Calculated properties

* Ca₂ZrO₄ (space group Pbam), point defect Liᵢ: the study of a defect (r2SCAN, against HSE06's band edges, with one trapped carrier's self-interaction removed) defect formation energy (DFE) with EF at the center of the band gap, under defect-favoring growth conditions -0.32 eV, interstitial E_f at EF = Eg/2 (elemental chemical potential) -0.54 eV
* monoclinic zirconium(IV) oxide (space group P2₁/c), point defect Ga_{Zr}: the study of a defect (r2SCAN, against HSE06's band edges, with one trapped carrier's self-interaction removed) defect formation energy (DFE) with EF at the center of the band gap, under defect-favoring growth conditions 1.01 eV
* alacranite (As₈S₉), point defect Coᵢ: the study of a defect (r2SCAN+rVV10, against HSE06's band edges) defect formation energy (DFE) with EF at the center of the band gap, under defect-favoring growth conditions 1.90 eV, interstitial E_f at EF = Eg/2 (elemental chemical potential) 0.68 eV
* MgBeSn₂As₄ (space group I4̄), point defect Znᵢ: the study of a defect (r2SCAN+rVV10, against HSE06's band edges) defect formation energy (DFE) with EF at the center of the band gap, under defect-favoring growth conditions 2.17 eV, interstitial E_f at EF = Eg/2 (elemental chemical potential) 1.64 eV
* Bi₂O₂(SO₄) (space group C2/c), point defect Hᵢ: the study of a defect (r2SCAN, against HSE06's band edges) defect formation energy (DFE) with EF at the center of the band gap, under defect-favoring growth conditions 0.64 eV
* HfO2 (space group Pca21), interstitial Cu: the study of a defect (r2SCAN, against HSE06's band edges) defect formation energy (DFE) with EF at the center of the band gap, under defect-favoring growth conditions 3.63 eV, interstitial E_f at EF = Eg/2 (elemental chemical potential) 3.63 eV
* In₂SnS (space group I4̄2d), point defect Liᵢ: the study of a defect (r2SCAN+rVV10, against HSE06's band edges) defect formation energy (DFE) with EF at the center of the band gap, under defect-favoring growth conditions 0.42 eV, interstitial E_f at EF = Eg/2 (elemental chemical potential) -1.15 eV
* Na₃GaSe₃ (space group P2₁/c), point defect As_{Se}: the study of a defect (r2SCAN+rVV10, against HSE06's band edges) defect formation energy (DFE) with EF at the center of the band gap, under defect-favoring growth conditions 0.94 eV
* MgZnSn₂As₄ (space group I4̄), point defect In_{Sn}: the study of a defect (r2SCAN+rVV10, against HSE06's band edges) defect formation energy (DFE) with EF at the center of the band gap, under defect-favoring growth conditions 0.44 eV, defect formation energy at mid-gap on the lowest-energy site under the most favorable growth conditions 0.44 eV
* AgCd2AlTe4 (space group I-42m), Cr on Al's site: the study of a defect (r2SCAN+rVV10, against HSE06's band edges) defect formation energy (DFE) with EF at the center of the band gap, under defect-favoring growth conditions 1.27 eV
* wurtz-stannite Cu₂MgSiS₄, point defect Znᵢ: the study of a defect (r2SCAN, against HSE06's band edges) defect formation energy (DFE) with EF at the center of the band gap, under defect-favoring growth conditions 3.98 eV, interstitial E_f at EF = Eg/2 (elemental chemical potential) 2.83 eV
* wolframite indium orthotantalate (space group P2/c), point defect Cuᵢ: the study of a defect (r2SCAN, against HSE06's band edges, with one trapped carrier's self-interaction removed) defect formation energy (DFE) with EF at the center of the band gap, under defect-favoring growth conditions 1.86 eV, interstitial E_f at EF = Eg/2 (elemental chemical potential) 1.86 eV